Calculated properties

compound & symmetry & case & functional & theoretical bandgap energy [eV] & expt. \\
\hline
Al1 In1 Sb2 & #160 & - & revPBE & 0.30 & - \\
Cd1 Mg2 O4 Zn1 & #6 & +3.38% shear strain between [010] and [001] & PBEsol & 1.40 & - \\
TiHf2NbSi4 & Pmmm & - & RPBE & 0.00 & - \\
B4 Ce1 Co6 Y1 & #191 & - & r²SCAN & 0.00 & - \\
Hf3 O8 Zr1 & #38 & - & PBE & 4.49 & - \\
wurtzite AlN & #186 & +1% uniaxial strain along [0001] & HSE06@PBE & 5.54 & unstrained AlN (wurtzite, P63mc): band gap = 6.2 eV (300 K, direct) \\
zinc-blende HfC & F-43m & at 4 GPa & PBEsol & 0.18 & - \\
As1 Br1 Hg1 Mg1 & #160 & - & LDA & 0.00 & - \\